Calculated properties

1. BaRh5Sb2 [Immm]: DFT (r2SCAN) calculated band gap 0.00 eV
2. Pm₅Co₂O₁₂ [C2/m, #12]: hybrid DFT (HSE06) (remark: 4f levels left out) calculated band gap 0.58 eV
3. SmPd₂Ga [Pnma, #62]: DFT (r2SCAN) resistivity times mean free path along worst axis 24.1 ×10⁻¹⁶ Ω m²
4. KZn2(HPO4)(PO4) [P-1]: hybrid DFT (HSE06) calculated band gap 6.02 eV
5. Ba2NiPoO6 [C2/m]: r2SCAN+U Curie Weiss temperature -116 K
6. Y₂TiTe₄ [C2/m, #12]: r2SCAN+rVV10 mean Bader basin volume (Y) 16.3 Å³, mean Bader basin volume (Ti) 13.4 Å³, mean Bader basin volume (Te) 42.4 Å³
7. CoRh₂GeO₆ [R3, #146]: r2SCAN+U calculated band gap 1.61 eV
8. Ca₄CuAu [C2/c, #15]: DFT (r2SCAN) calculated band gap with spin-orbit coupling 0.00 eV
9. Mg₄NiGa [I4/mcm, #140]: DFT (r2SCAN) volume 18.7 Å³/atom
10. CeCrP₂N₆ [C2/c, #15]: DFT (r2SCAN) site moments (Ce) 0.18 μB, site moments (Cr) 1.92 μB
11. CoGe₄ [I4/mmm, #139]: DFT (r2SCAN) nearest neighbours (Co–Ge) 2.42 Å
12. Pa₂PuO₆ [P3̄m1, #164]: DFT (r2SCAN) volume 13.6 Å³/atom
13. LaCeMn₂Sb₂O₂ [P4mm, #99]: DFT (r2SCAN) sizes of spin moments (with spin-orbit coupling, Ce) 0.91 μB, sizes of spin moments (with spin-orbit coupling, Mn) 4.06 μB, net spin moment (with spin-orbit coupling) 0.99 μB per formula unit
14. Zr₂PtGe₂ [P4/mbm, #127]: DFT (r2SCAN) mean Bader charge (Zr) 1.49 e, mean Bader charge (Pt) -1.37 e, mean Bader charge (Ge) -0.80 e
15. Pu(HPO₃)₂ [P3̄m1, #164]: r2SCAN+rVV10 shifted to the HSE06 gap refractive index at long wavelengths 1.72, electronic permittivity 2.95, refractive index at 589 nm 1.74, birefringence at long wavelengths 0.106, birefringence at 589 nm 0.118, Abbe number 36
16. SrGeP₂ [I4̄2d, #122]: DFT (r2SCAN) quadrupole coupling size (Ge) 28.7 MHz, highest NQR line (Ge) 4.78 MHz, field gradient Vzz (P) 7.46 ×10²¹ V/m², field gradient's asymmetry (P) 0.83
17. Ca₂Ni₄InGe₃ [P4̄m2, #115]: DFT (r2SCAN) interband ε2 (0.5 eV) 79, interband ε2 (0.75 eV) 46, interband ε2 (1 eV) 29, interband ε2 (1.25 eV) 23, interband ε2 (1.5 eV) 15, interband ε2 (2 eV) 13
18. Fe2RuSi [F-43m]: DFT (r2SCAN) absorption of a small sphere in water (400 to 700 nm) 12 μm²/μm³, absorption of a small sphere in water (700 to 1350 nm) 4.3 μm²/μm³
19. K₂Li₂ThS₄ [C2/m, #12]: DFT (r2SCAN) energy above hull 20 meV/atom, cohesive energy 4.32 eV/atom, density 3.43 g/cm³, formation energy with spin-orbit coupling -1.810 eV/atom
20. SrZn₂Bi₂ [I4/mmm, #139]: r2SCAN+rVV10 reflectance (450 nm) 57 %, reflectance (550 nm) 55 %, reflectance (633 nm) 51 %, reflectance (650 nm) 51 %
21. Sr₃Ga₂Ge₄ [C2/m, #12]: DFT (r2SCAN) shear modulus 32.7 GPa, Young's modulus 80.4 GPa, Poisson ratio 0.23, density 5.20 g/cm³, hydrostatic bulk modulus 48.8 GPa, universal anisotropy index 0.47
22. CuFeCrO4 [P4122]: r2SCAN+U electron mass (in the ab plane) 1.1 m_e, electron mass (along c) 3.4 m_e
23. Cu₂V₂O₇ [C2/c, #15]: r2SCAN shifted to the HSE06 gap refractive index at long wavelengths 2.34, electronic permittivity 5.48, refractive index at 589 nm 2.50, birefringence at long wavelengths 0.420, birefringence at 589 nm 0.556, Abbe number 9.3; vs expt.: refractive index 2.055 (β, at 589 nm)
24. MnPd₉Ag₂ [P4/mmm, #123]: DFT (r2SCAN) electrons per atom (filled shells, Mn 3d) 5.4, band centre from the Fermi level (filled shells, Mn 3d) -2.85 eV, electrons per atom (filled shells, Pd 4d) 9.4, band centre from the Fermi level (filled shells, Pd 4d) -2.43 eV, electrons per atom (filled shells, Ag 4d) 9.8, band centre from the Fermi level (filled shells, Ag 4d) -4.31 eV